Simulation summary

- YAgSb2 (P4/nmm): DFT-r2SCAN E_f -0.70 eV/atom
- Sr2LuBiO6 (P21/c): DFT-r2SCAN E_f -2.67 eV/atom
- CuHg2AlTe4 (Pmn21): DFT-r2SCAN E_f -0.30 eV/atom
- Na4CuO3 (Cc): r²SCANh E_f -1.26 eV/atom
- ordered Mg0.5Hg0.5Te0.5Se0.5 (R3m): r²SCAN+rVV10 E_f -0.72 eV/atom
- RbMoBr3Cl3 (Cm): r²SCAN+U+rVV10 E_f -1.06 eV/atom
- Cs4BaI5 (I4/m): DFT-r2SCAN E_f -1.67 eV/atom
- Ba2MnTiO5 (Ima2): r²SCAN+U E_f -2.96 eV/atom